## Pd2Rh (space group I4/mmm), hafnium on the rhodium site, 1 in 9
DFT-PBEsol results
ΔE_sub: -3.9 eV